compound  space group  system  method  result  experimental value
Cr2CoB2  Immm  no spin  DFT (r2SCAN)  density 7.13 g/cm³; cohesive energy 5.07 eV/atom; states at Fermi level 0.66 per eV per atom  -
hexagonal Bi4V3CsTe  P6/mmm, no. 191  -  DFT (r2SCAN)  density 7.53 g/cm³; cohesive energy 3.16 eV/atom; states at Fermi level 0.30 per eV per atom  -
tetragonal Cr3FeLi4O8  P-4m2, no. 115  -  r2SCAN+U  density 4.42 g/cm³; energy above competing phases 27 meV/atom  -
tetragonal Fe2CuO4  -  -  DFT (r2SCAN)  density 5.40 g/cm³; energy above competing phases 113 meV/atom; cohesive energy 4.82 eV/atom; states at Fermi level 0.18 per eV per atom  Fe2CuO4 (tetragonal spinel, I41/amd): density = 5.35 g/cm³ (X-ray density)
Ca3MgSn2  I-42d  -  DFT (r2SCAN)  density 3.19 g/cm³; energy above competing phases 83 meV/atom; cohesive energy 3.04 eV/atom  -
rhombohedral TiSrF6  R-3m, no. 166  -  DFT (PBEsol)  density 4.03 g/cm³  -
VWC2  P63/mmc  -  DFT (r2SCAN)  density 11.11 g/cm³; energy above competing phases 152 meV/atom; cohesive energy 7.21 eV/atom; states at Fermi level 0.33 per eV per atom  -
monoclinic Nb2SrBa2O8  P21/m, no. 11  -  DFT (r2SCAN)  density 5.15 g/cm³; cohesive energy 6.34 eV/atom  -
rhombohedral Ir7Co3Ce4B4  R-3m, no. 166  -  DFT (r2SCAN)  density 13.62 g/cm³; energy above competing phases 36 meV/atom; cohesive energy 6.47 eV/atom; states at Fermi level 0.68 per eV per atom  -
Ni4RhTe4  Fm-3m  -  DFT (PBEsol)  density 7.85 g/cm³; states at Fermi level 1.20 per eV per atom  -
rhombohedral Sn3Pt2Sb3  R-3, no. 148  -  DFT (r2SCAN)  density 8.81 g/cm³; energy above competing phases -11 meV/atom; cohesive energy 3.99 eV/atom; states at Fermi level 0.23 per eV per atom  -
rhombohedral Mo2Tl3Cl9  R3m, no. 160  -  r2SCAN+rVV10  density 5.25 g/cm³; energy above competing phases -35 meV/atom; cohesive energy 3.49 eV/atom  -
cubic Ni2AgRbF6  Fm-3m, no. 225  -  r2SCAN+U  density 5.44 g/cm³; energy above competing phases 17 meV/atom  -
orthorhombic Pt5Sc2Pa2Lu  Cmcm, no. 63  -  DFT (r2SCAN)  density 13.73 g/cm³; energy above competing phases 31 meV/atom; cohesive energy 6.55 eV/atom; states at Fermi level 0.85 per eV per atom  -
triclinic SnFeF5  P-1, no. 2  -  DFT (PBE)  density 3.83 g/cm³; energy above competing phases 10 meV/atom; cohesive energy 4.20 eV/atom  -
tetragonal PbPt2Y2  P4/mbm, no. 127  -  DFT (PBE)  density 11.25 g/cm³; cohesive energy 5.52 eV/atom; states at Fermi level 0.50 per eV per atom  -
NdAsS  Pnma  -  DFT (PBE)  density 6.08 g/cm³; energy above competing phases -90 meV/atom; states at Fermi level 0.01 per eV per atom  -
Y3Rh2Si3  Cmcm  -  DFT (r2SCAN)  density 6.04 g/cm³; energy above competing phases 5 meV/atom; cohesive energy 5.71 eV/atom; states at Fermi level 0.47 per eV per atom  -
rhombohedral PbTeBr6  R-3, no. 148  -  DFT (r2SCAN)  density 4.89 g/cm³; energy above competing phases 50 meV/atom; cohesive energy 2.25 eV/atom  -
SrGe6  Cmcm  -  DFT (r2SCAN)  density 5.32 g/cm³; energy above competing phases 111 meV/atom; cohesive energy 3.72 eV/atom; states at Fermi level 0.22 per eV per atom  -
orthorhombic GaSmSb2  C2221, no. 20  -  DFT (r2SCAN)  density 6.08 g/cm³; energy above competing phases 460 meV/atom; states at Fermi level 0.41 per eV per atom  GaSmSb2 (orthorhombic, C2221): density = 7.467 g/cm³ (single crystal, calculated from lattice parameters, X-ray)
KPt2Te2  I4/mmm  -  DFT (PBE)  density 8.47 g/cm³; energy above competing phases 229 meV/atom; cohesive energy 3.69 eV/atom; states at Fermi level 0.77 per eV per atom  -
CaBe2O3  Cmc21  -  DFT (r2SCAN)  density 3.24 g/cm³; energy above competing phases 48 meV/atom; cohesive energy 6.04 eV/atom  -
hexagonal Ni3RbO6  P63/mcm, no. 193  -  r2SCAN+rVV10  density 4.42 g/cm³; energy above competing phases -17 meV/atom; cohesive energy 4.49 eV/atom  -
CrF2  P42/mnm  -  r2SCAN+U  density 3.59 g/cm³  CrF2 (P21/c): density = 3.79 g/cm³ (298 K)
hexagonal Fe3Zr2Si  P63/mmc, no. 194  -  DFT (r2SCAN)  density 7.15 g/cm³; energy above competing phases -4 meV/atom; cohesive energy 5.46 eV/atom; states at Fermi level 0.43 per eV per atom  -
monoclinic OsBiO4  P2/c, no. 13  -  DFT (r2SCAN)  density 9.83 g/cm³; energy above competing phases 34 meV/atom; cohesive energy 4.79 eV/atom  -
orthorhombic perovskite HfSrO3  Pnma, no. 62  -  DFT (PBE)  density 7.48 g/cm³; energy above competing phases -45 meV/atom; cohesive energy 6.81 eV/atom  density = 7.6 g/cm³ (orthorhombic perovskite)
trigonal ZrMg2  P-3m1, no. 164  -  DFT (r2SCAN)  density 3.45 g/cm³; cohesive energy 2.99 eV/atom; states at Fermi level 0.507 per eV per atom  -
monoclinic LaCaSrI7  C2/m, no. 12  -  r2SCAN+rVV10  density 2.85 g/cm³; energy above competing phases 93 meV/atom; cohesive energy 3.61 eV/atom  -
K2BaSrAs2  P-6m2  -  r2SCAN+rVV10  density 4.03 g/cm³; cohesive energy 3.02 eV/atom  -
cubic Rh2Ca  Fd-3m, no. 227  -  DFT (PBE)  density 7.55 g/cm³; energy above competing phases -242 meV/atom; cohesive energy 4.86 eV/atom; states at Fermi level 1.29 per eV per atom  -